First-principles data

* Zr₂Ti₄C₅ (space group #12), point defect Nb_Zr, substitution level 1/6: PET-OMAD-S (machine-learned potential) energy of substitution 0.71 eV
* Mo₂W₃NbC₃ (space group #156), point defect Ti_Nb, substitution level 1/4: DFT (LDA) (remark: doubtful: it includes the strain energy of another functional's geometry) energy of substitution -0.73 eV
* Fe₃Ge (space group #225), point defect Au_Fe (next to 8 Fe), substitution level 1/24: SevenNet-0 (machine-learned potential) energy of substitution 1.61 eV
* Mg₂SiO₄ (space group #164), point defect Se_Si, substitution level 1/6: DFT (PBEsol) energy of substitution 7.69 eV